Simulation summary

The reaction O-SiMe3* + N2O → O-SiMe2(OMe)* + N2 (oxidant's insertion; following O-H* + SiMe3(NMe2) → O-SiMe3* + HNMe2; the grafted Si is bonded to one O of the surface) on α-cristobalite SiO2(101) with 4.9 single silanols per nm² (1.63 nm² cell) was studied in rev-vdW-DF2//r²SCAN+rVV10 (remark: not checked against measurements), where its E$_{ads}$ before reaction (negative = bound) equals -0.24 eV, its E(separated products) − E(separated reactants) equals -2.88 eV, its energy change from the separated reactants to the separated products, at the energetically preferred site found equals -2.93 eV, its reaction energy from separated reactants to adsorbed products, before desorption equals -3.01 eV and its desorption energy of the gaseous product equals 0.13 eV.

Within PBEsol on HSE06 geometries, interstitial N in 3C-SiC (F-43m) (3C polytype, charge 0, spin 1/2, about C2v symmetry, nucleus: C with 1 N at 1.38 Å and 2 Si at 1.79 Å, with the most spin) is found to have a carbon-13 contact hyperfine coupling of 48.5 MHz, a dipolar ¹³C hyperfine coupling constant T (A∥ = a$_{iso}$ + 2T) of 59.8 MHz and a Voronoi spin population of the atom of 0.610 electrons.

a pair of neutral Ni and Sb atoms in vacuum (lowest electronic state found, relative to the separated-atom limit) was studied in scalar-relativistic PBE0 (remark: not checked against measurements), where its pair interaction energy at an interatomic distance of 0.3 Å equals 8853.2 eV, its pair interaction energy at an interatomic distance of 0.35 Å equals 5955.2 eV, its pair interaction energy at an interatomic distance of 0.4 Å equals 4162.3 eV, its pair interaction energy at an interatomic distance of 0.45 Å equals 2992.1 eV, its pair interaction energy at an interatomic distance of 0.5 Å equals 2136.4 eV and its pair interaction energy at an interatomic distance of 0.6 Å equals 1138.4 eV.

Within ωB97M-V//ωB97X-D3(BJ), the gas-phase dissociation Co(MeCp)H⁺ (rearranged) → Co(MeCp)⁺ + H (remark: not checked against measurements) is found to have a 0 K dissociation energy of 2.32 eV.

Within r²SCAN, 3C-SiC (F-43m) with P on 3.12% of the Si sites (1.5×10²¹ cm⁻³) (periodic array of neutral dopants, at the undoped r2SCAN lattice) (remark: not checked against measurements) is found to have a Δ(E$_F$ − E$_{CBM}$) on switching on spin-orbit coupling for the pristine host in the rigid-band approximation (RBA) at the same n-type carrier density of 0.000 eV.

F interstitial in a stack of amorphous HfO$_2$ between two TiN(001) electrodes with 5.2 more O per nm² (8.8 Å off the electrode's outermost plane at interface 1, located in a-HfO$_2$, 8.6×10¹³ per cm²) was studied in r²SCAN (remark: one site in one model; only one void was searched; not checked against measurements), where its defect formation energy at the electrode Fermi level, referenced to F$_2$ molecules equals -3.30 eV.

The magnesium interstitial in silicon-I (ground-state structure at each charge state q) was studied in HSE06 (remark: unreliable, as a carrier is only weakly bound; a charge isn't stable at this strain), where its change in defect formation energy at -1.5% volumetric strain under hydrostatic deformation, charge state 0 equals 94 meV, its formation enthalpy change of the defect in charge state 0 with -2% equibiaxial strain in the (001) plane equals 33 meV, its formation enthalpy change of the defect in charge state 0 with +2% equibiaxial strain in the (001) plane equals -362 meV, its change in defect formation energy at -1% strain under uniaxial stress along [110], charge state 0 equals 13 meV and its change in defect formation energy at +1% strain under uniaxial stress along [110], charge state 0 equals -111 meV.

Within r²SCAN molecular dynamics, one impact of a neutral 6.8 eV Xe atom on bare Pt(111) (incident at 45° from the normal, on a line that passes 1.53 Å from Pt at the top and 1.54 Å from Pt at the top, slab at 0 K, depths below the host's highest atom, negative above it) (remark: one trajectory, not a mean) is found to have a kinetic energy of the projectile at t = 1.3 fs of 6.86 eV, a kinetic energy of the projectile at t = 24 fs of 6.89 eV, a kinetic energy of the projectile at t = 44.4 fs of 6.91 eV, a kinetic energy of the projectile at t = 64.9 fs of 6.80 eV, a kinetic energy of the projectile at t = 85.6 fs of 6.40 eV and a kinetic energy of the projectile at t = 107.6 fs of 4.88 eV.

the reaction Hacac* → acac* + H* on Mo(110) (Hacac: acetylacetone (enol), acac: acetylacetonate) was studied in harmonic transition-state theory on r²SCAN+rVV10//rev-vdW-DF2 (remark: the same calculation in rev-vdW-DF2 missed its lab check on barriers), where its log₁₀ of the forward rate constant k$_f$ (s⁻¹) at 200 °C equals 8.1, its log₁₀ of the forward rate constant k$_f$ (s⁻¹) at 300 °C equals 9.1, its log₁₀ of the forward rate constant k$_f$ (s⁻¹) at 400 °C equals 9.8, its base-10 logarithm of the per-site reverse rate constant in s⁻¹ at 300 °C and unit coverages equals -3.5 and its log10 of the reactive sticking coefficient at 300 °C equals 0.0.

Within r²SCAN, an O atom (bonded to 2 In, 1 Ga and 1 Zn; 3.71 Å from the defect) at an O vacancy (charge 0; the missing O was bonded to 2 In and 2 Zn; nearest metals In at 1.5 Å, Zn at 2.3 Å, In at 2.3 Å, Zn at 3.3 Å and Ga at 3.4 Å) in low-density non-crystalline InGaZnO$_4$ (mass density 5.24 g/cm³) (remark: not checked against measurements; a learned potential made the glass; with the core hole its sign may differ) is found to have a ΔE$_B$(O 1s, initial state) with respect to the pristine-film O average of 0.21 eV and an O 1s binding energy shift without final-state effects, relative to the same atom in the absence of the defect of -0.30 eV.

Within ωB97M-V//ωB97X-D3(BJ), the reactant complex of the gas-phase reaction HfCpCl3 + HOSiH2OSiH2OH → Hf(OSiH2OSiH2OH)CpCl2 + HCl (singlet; path: proton relay through the neighboring OH; second reactant: a molecular model of a pair of neighbouring silanols; surface modeled: silica) (remark: not checked against measurements) is found to have a H$_{rel}$ (298 K, separated reactants as zero) of -96.1 kJ/mol.

Within r²SCAN+rVV10, initially clean Ru(0001) after adsorption of 5.3 F atoms per nm² (surface unit cell of 0.76 nm²) is found to have a broken backbonds per supercell of 0.0.